| Crystal | Space group | Case | Functional | Remark | Result |
|---|---|---|---|---|---|
| N(CH3)2 adsorbed on the (110) facet of Mo5Si3 with Si as the terminating layer | - | - | r2SCAN+rVV10//rev-vdW-DF2 | the same calculation in rev-vdW-DF2 missed its lab check | E_form (ref. CH4(g), NH3(g), H2(g)) 0.76 eV |
| the product complex of the gas-phase silylation MoO2(acac)2 + SiH4 → MoO2(SiH3)(acac) + Hacac | - | singlet; Hacac: acetylacetone (enol), acac: acetylacetonate | PW6B95-D3(BJ)//ωB97X-D3(BJ) | not checked against measurements | H_rel (298 K, separated reactants as zero) 44.2 kJ mol⁻¹ |
| bare amorphous InGaZnO4 | - | C atom (bonded to H, 2 C and Ru; one of 10 alike) of intact adsorbed RuCp2, coverage 0.86 per nm² | r2SCAN+rVV10 | one small patch, and a learned potential made the glass; a bond of the surface opens | C–H bond length 1.08 Å; min. C-C bond distance 1.42 Å; d_max(C–C) 1.43 Å; C–Ru bond length 2.21 Å; vertical distance above the highest heavy atom of the adsorbate-free surface 1.1 Å |
| ZnO | - | S_O defect, BTE-RTA at 300 K, neutral defect density of 1e20 cm^-3 | HSE06 (partly with r2SCAN force constants) + T-matrix and Boltzmann transport | the same calculation in r2SCAN missed its lab check | frequency at which the cumulative κ_L reaches 50% of its total 1.9 THz; MFP at the 50% point of the phonon thermal conductivity accumulation function 190 nm |
| reaction Sc(Me-amd)* → Sc(CH3NC(CH3)NCH2)* + H* on Al/Sc-terminated Al3Sc(111) | - | Me-amd: N,N'-dimethylacetamidinate | rev-vdW-DF2 | - | TS C···H distance (bond cleavage) 1.81 Å; rigid-slab imaginary frequency at the first-order saddle point, given as a positive number 564 cm⁻¹; net QTAIM charge on the adsorbate in the transition state 0.07 e; change in forward activation energy on including zero-point energy -0.19 eV |
| conversion of adsorbed Mo(NH3)F3 to adsorbed Mo(NH2)(HF)F2 on Mo/N-terminated β-Mo2N(001) | - | - | r2SCAN+rVV10//rev-vdW-DF2 | the same calculation in rev-vdW-DF2 missed its lab check | reaction barrier measured from the adsorbed reactant 1.17 eV |
| GaAs | F-43m | uniaxial strain ⊥ (100), zero transverse strain | DFT-r2SCAN | - | min. phonon freq. (27% tensile strain, small-supercell q-points, excl. Γ acoustic modes, imaginary if < 0) 1.85 THz |
| Si | - | (Al_Si–v_Si) defect complex, total magnetization (μB): 0 for q = +1, 1 for q = 0 | DD-r2SCAN | such values missed their lab check | spectral width of the emission at T = 0 K (e⁻ capture, initial q = +1) 0.08 eV; spectral width of the emission at T = 0 K (h⁺ capture, initial q = 0) 0.04 eV |
| reaction IrF6* + Zn* → IrF5* + ZnF* on the Ir(111) surface | - | - | harmonic transition-state theory on r2SCAN+rVV10//rev-vdW-DF2 | the same calculation in rev-vdW-DF2 missed its lab check on barriers | log10 of the site-normalized forward rate constant in s⁻¹ at unit coverages, 200 °C 12.2; log10 of the site-normalized forward rate constant in s⁻¹ at unit coverages, 300 °C 12.1; log10 of the site-normalized forward rate constant in s⁻¹ at unit coverages, 400 °C 12.1; log₁₀(k_−1/s⁻¹), reverse step, per site with θ = 1 for each reacting adsorbate, T = 300 °C -3.3 |
| AlN:In (33.3 cat%), layered hexagonal structure with the layers fixed flat | - | epitaxially strained to the (0001) plane of the wurtzite phase at -2% biaxial strain, single Al32In16N48 SQS | r2SCAN+rVV10 | not checked against measurements | lattice constant a 3.177 Å; lattice constant c 5.332 Å |
| freestanding Hf0.5Zr0.5O2 membrane with (010) faces and 6 cation layers, derived from the antipolar orthorhombic Pbca polymorph | - | indexed with a = 10.0 Å, b = 5.2 Å, c = 5.1 Å, alternating Hf/Zr planes, +1.5% in-plane biaxial strain, unpassivated | r2SCAN+rVV10 | this method missed its lab check | cation interlayer relaxation Δd_1,2 vs. bulk (counted from the higher-E_vac surface) -3.8 %; cation interlayer relaxation Δd_2,3 vs. bulk (counted from the higher-E_vac surface) 0.5 %; cation interlayer relaxation Δd_3,4 vs. bulk (counted from the higher-E_vac surface) 0.3 %; cation interlayer relaxation Δd_4,5 vs. bulk (counted from the higher-E_vac surface) 0.5 %; cation interlayer relaxation Δd_5,6 vs. bulk (counted from the higher-E_vac surface) -4.3 % |
| a-In-Ga-O (cation ratio In:Ga = 3:1) | - | Ga atom (neighbours O at 1.81, 1.82, 1.83 and 1.93 Å; nearest metal Ga at 3.05 Å; 2.53 Å from the defect) at interstitial H (charge +1; as a hydroxyl; nearest metals Ga at 2.5 Å, In at 2.7 Å, Ga at 2.9 Å, Ga at 3.2 Å and In at 3.2 Å) | DFT-r2SCAN | not checked against measurements; a learned potential made the glass; without the cell's charged background, about 0.2 eV higher per unit of positive charge; with the core hole its sign may differ | Ga 1s binding energy shift in the initial-state approximation, relative to the Ga mean in the pristine film 0.11 eV; defect-induced initial-state shift in the Ga 1s binding energy of the same atom 0.50 eV |
| T-phase (P42/nmc) HfO2 (112) film with 8 layers of metal ions and vacuum on both sides | - | clean surfaces, biaxial strain ε = +1.5%, indices of the 3.6 × 3.6 × 5.2 Å bulk cell | r2SCAN+rVV10 | not checked against measurements; it may have no barrier to the lower form; only metastable | cation layer 1–2 spacing (numbering from the higher-E_vac side) 1.631 Å; cation layer 2–3 spacing (numbering from the higher-E_vac side) 1.806 Å; cation layer 3–4 spacing (numbering from the higher-E_vac side) 1.728 Å; cation layer 4–5 spacing (numbering from the higher-E_vac side) 1.782 Å; cation layer 5–6 spacing (numbering from the higher-E_vac side) 1.731 Å; cation layer 6–7 spacing (numbering from the higher-E_vac side) 1.933 Å |
| dissociation of adsorbed SiH2F into adsorbed SiH2 and F on the Si/Ti-terminated Ti5Si3(0001) surface | - | - | optB88-vdW//rev-vdW-DF2 | the same calculation in rev-vdW-DF2 missed its lab check; the program warned about an electronic state; the barrier may be too low, as DFT didn't follow the whole path | reaction barrier measured from the adsorbed reactant 0.40 eV |
| gas-phase reaction AlH2(acac) → AlH(CH3C(O)CHC(CH2)O) + H2 | - | acac: acetylacetonate | transition-state theory on ωB97M(2)//PBE0-D3(BJ) with Lindemann falloff | the same calculation in ωB97M-V missed its lab check on main-group rates | lg(k/s⁻¹) at 300 °C in 100 Pa of N2 -5.8 |
| NiSi | Pnma | Ag_Ni defect | RPBE on r2SCAN geometries | not checked against measurements | dissolution energy of Ag with elemental bulk Ag and Ni as reference states 2.43 eV |
| a-InGaZnO (In:Ga:Zn = 5:1:6) | - | H atom (of a hydroxyl; nearest O at 0.968 and 2.09 Å; its O has Zn at 2.03 Å (which has 6 O), In at 2.16 Å (5 O)) at interstitial H (charge -1; as a hydroxyl; nearest metals Zn at 2.5 Å, In at 2.6 Å, In at 2.6 Å, Ga at 2.7 Å and Zn at 2.9 Å) | HSE06 on r2SCAN geometries | such values missed their lab check, which had only other elements; a learned potential made the glass; it may ionize in a larger cell; metals trap two of the electrons, and in HSE06 such forms are almost never as stable as charge +1 | C_Q (e²qQ/h) of ²H 0.289 MHz; asymmetry parameter of the nuclear quadrupole interaction 0.05 |
| SiO2 on Si(001) under 1.5% biaxial tension | - | Si atom (bonded to 4 O at 1.62 to 1.64 Å; 5.4 Å from the defect's centre; 4.0 Å into the amorphous SiO2 from the interface) at interstitial H (charge +1; 4.7 Å into the amorphous SiO2 from the interface) in a stack | DFT-HSE06 | one small model of the interface | IAO-derived net atomic charge q(Si) in the ground state 1.86 e |
| In4PtSr | Cmcm | after r2SCAN structural relaxation, unit cell with a < c < b | r2SCAN+SOC | - | average Fermi velocity 8.11 ×10⁵ m/s |
| amorphous In-Ga oxide (In:Ga = 2:1) | - | H atom (neighbours In at 1.81 Å (which has 6 O), In at 2.20 Å (5 O); nearest O at 2.55 and 2.55 Å) at interstitial H (charge -1; as H on metal; nearest metals In at 1.8 Å, In at 2.2 Å, In at 2.5 Å, In at 3.0 Å and In at 3.2 Å) | DFT-r2SCAN | such values missed their lab check, which had only other elements; a learned potential made the glass; usually not the lowest form at this charge; includes a lasting rearrangement of the glass | C_Q (e²qQ/h) of ²H 0.046 MHz; asymmetry parameter of the nuclear quadrupole interaction 0.41 |
| water-solvated [Cu(CH2N5)2(H2O)3] complex | - | square pyramidal, doublet, ligand bound by 2 ring N; ligand, in any protonation state: 5-aminotetrazolate | B3LYP-D4/C-PCM with 12 explicit outer waters | - | ⟨r(Cu–N_ring)⟩ 1.976 Å; mean Cu–O(aqua) distance 2.135 Å; no. of H-bonds donated to outer H₂O 4; n_HB accepted from outer-shell waters 6 |
| clean (10-10)-oriented GaN with a lone indium atom in the closest of the like top-layer sites not bonded to the reaction site | - | reaction NH3(g) → NH2* + H* (dissociative adsorption; NH2 goes to the Ga atom and H to the N atom) at two bonded surface atoms (bare Ga and bare N), 1.32 nm² surface cell | transition-state theory on r2SCAN+rVV10 | this method missed its lab check on barriers; the adsorbed state is at another site | log10 k (s⁻¹) for barrier crossing from the adsorbed state, 700 °C 9.0; log10 k (s⁻¹) for barrier crossing from the adsorbed state, 900 °C 9.8; log10 k (s⁻¹) for barrier crossing from the adsorbed state, 1100 °C 10.3 |
| clean TiN(100) slab | - | Si atom (in H9NSi3; bonded to 4 H and N, and to N of the surface) of reacted trisilylamine (rearranged), coverage 0.86 × 10¹⁴ cm⁻² | PBEsol ΔSCF on r2SCAN+rVV10 geometries | not checked against measurements; other products may be lower | Si 2p3/2 core-level shift (CLS) referenced to Si coordinated by 3 H and N in gas-phase SiH3(NSi2H6), aligned to the vacuum level by adding the adsorbate-free surface's work function -2.90 eV |
| In2O3 in the amorphous phase | - | pristine, quenched model 3 | LAK ΔSCF on r2SCAN geometries | such values missed their lab check; a learned potential made the glass | Δ[E_B(O 1s) − E_B(In 3d)] (mean binding energies, relative to crystalline In2O3) -0.10 eV |